PET-OMat-S (machine-learned potential) gives Zr4Ti3Al5V4 [I4mm] a lowest ω$_{opt}$(Γ) (< 0 if imaginary) of 79.23 cm^-1.